1. BaMg3Ga2 [C2/m]: r²SCAN electrons per atom (filled shells, Ba 5p) 6.0, band centre from the Fermi level (filled shells, Ba 5p) -13.64 eV, electrons per atom (filled shells, Ga 4s) 1.6, band centre from the Fermi level (filled shells, Ga 4s) -5.98 eV, electrons per atom (filled shells, Ga 4p) 3.5, band centre from the Fermi level (filled shells, Ga 4p) -1.63 eV
2. TlMgSbTe3 [P2_1/m]: r²SCAN+rVV10 electrons per atom (filled shells, Tl 6s) 1.9, band centre from the valence band top (filled shells, Tl 6s) -4.89 eV, electrons per atom (filled shells, Tl 6p) 1.1, electrons per atom (filled shells, Sb 5s) 1.9, band centre from the valence band top (filled shells, Sb 5s) -8.51 eV, electrons per atom (filled shells, Sb 5p) 2.7
3. V4NiGeC2 [P-6m2]: r²SCAN electrons per atom (filled shells, V 3d) 3.9, band centre from the Fermi level (filled shells, V 3d) -2.78 eV, electrons per atom (filled shells, Ni 3d) 8.8, band centre from the Fermi level (filled shells, Ni 3d) -2.01 eV, electrons per atom (filled shells, Ge 4s) 1.4, band centre from the Fermi level (filled shells, Ge 4s) -9.37 eV
4. La3ScIn12 intermetallic [P4/mmm]: r²SCAN electrons per atom (filled shells, In 5s) 1.2, band centre from the Fermi level (filled shells, In 5s) -5.19 eV, electrons per atom (filled shells, In 5p) 1.8, band centre from the Fermi level (filled shells, In 5p) -2.71 eV